Simulation summary

amorphous In-Ga-Zn-O (In:Ga:Zn = 3:2:1), O atom (bonded to 3 In and 1 Zn; to 3 In and 2 Zn without the defect; 2.19 Å from the defect) at an O vacancy holding one H (charge +1; as H on metal; the missing O was bonded to 2 In, 1 Ga and 1 Zn; nearest metals Ga at 1.8 Å, Zn at 2.1 Å, In at 2.2 Å, In at 2.5 Å and In at 3.4 Å) by r²SCAN (remark: not checked against measurements; a learned potential made the glass; without the cell's charged background, about 0.2 eV higher per unit of positive charge; with the core hole its sign may differ) → initial-state oxygen 1s core-electron binding energy minus its mean value in the film without defects 0.11 eV, initial-state O 1s core-level binding energy shift relative to the same atom in the defect-free structure 0.55 eV